compound  space group  functional  DOS within ~0.2 eV of EF [states/eV per atom]  spin polarisation in the vicinity of the Fermi level [%]  max. atomic spin moment ms [Bohr magnetons]
MnNiO2  Cmmm  LDA  0.706  14.65  3.844